{"compound": "CaHCl", "system": "2D sheet", "method": "r2SCAN+D3(BJ)-ATM+SOC", "ionization potential [eV]": 6.70}
{"compound": "LiBiCl4", "system": "2D sheet", "method": "HSEsol", "ionization potential [eV]": 8.13}
{"compound": "ZnO", "system": "sheet", "method": "r2SCAN", "ionization potential [eV]": 4.18}
{"compound": "ScTeCl", "system": "2D sheet, uniaxial ε = -1% along the shortest lattice translation", "method": "LDA", "ionization potential [eV]": 7.05}
{"compound": "Hf2SnS6", "system": "2D sheet", "method": "rev-vdW-DF2", "ionization potential [eV]": 6.68}
{"compound": "HfSnS4", "system": "2D sheet", "method": "PBE", "ionization potential [eV]": 6.60}
{"compound": "ordered AlSe0.5S0.5", "system": "2D sheet", "method": "r2SCAN+D3(BJ)", "ionization potential [eV]": 6.21}
{"compound": "Bi5SbSe9", "system": "2D sheet", "method": "PBEsol", "ionization potential [eV]": 5.72}
{"compound": "Pt2SSe2Te", "system": "sheet", "method": "LDA", "remark": "doubtful", "ionization potential [eV]": 5.28}
{"compound": "W2MoS3Se3", "system": "2D sheet, isotropic in-plane strain of +2%", "method": "PBE", "remark": "doubtful", "ionization potential [eV]": 5.32}
{"compound": "MoSe2", "system": "2D sheet, uniaxially strained in-plane by +1.2%, normal to a shortest lattice vector", "method": "HSE06@PBE", "ionization potential [eV]": 5.43}
{"compound": "HfZrS2Se2", "system": "2D sheet, isotropic in-plane strain of +2%", "method": "revPBE", "ionization potential [eV]": 5.93}
{"compound": "MgO", "system": "2D sheet", "method": "PBE", "ionization potential [eV]": 4.92}
{"compound": "ordered W0.5Mo0.5Te2", "system": "2D sheet, isotropic in-plane strain of +0.5%", "method": "RPBE", "ionization potential [eV]": 4.70}
{"compound": "Sb2Te3", "system": "2D sheet, uniaxially strained in-plane by +1%, normal to a shortest lattice vector", "method": "PBE", "ionization potential [eV]": 4.70}
{"compound": "Ga3TeSeS", "system": "sheet, +3% biaxial strain in its plane", "method": "PBEsol", "ionization potential [eV]": 5.57}
{"compound": "GeSe", "system": "2D sheet, isotropic in-plane strain of +1%", "method": "LDA", "ionization potential [eV]": 4.59}
{"compound": "WSeTe", "system": "2D sheet", "method": "HSE06", "remark": "doubtful", "ionization potential [eV]": 4.93}
{"compound": "As2S3", "system": "2D sheet, uniaxially strained in-plane by -1%, normal to a shortest lattice vector", "method": "SCAN", "ionization potential [eV]": 6.00}
{"compound": "ordered In0.5Ga0.5Se", "system": "2D sheet", "method": "HSE03", "remark": "doubtful", "ionization potential [eV]": 6.24}
{"compound": "ZrMo2O8", "system": "2D sheet, in-plane uniaxial ε = +3.2%, ⊥ shortest lattice translation, other dimensions kept constant", "method": "PBEsol", "ionization potential [eV]": 8.76}
{"compound": "TiNI", "system": "2D sheet", "method": "PBE+U", "ionization potential [eV]": 5.23}
{"compound": "ZnGeI6", "system": "2D sheet", "method": "LDA", "ionization potential [eV]": 6.02}
{"compound": "SnSe", "system": "2D sheet", "method": "WC", "ionization potential [eV]": 4.31}